r²SCAN gives Cd2MgZnSe4 in Pm (remark: doubtful: it includes the strain energy of another functional's geometry) a mixing energy relative to CdZnSe2 and CdMgSe2 in the Pmc21 structure of 4.122 meV/atom.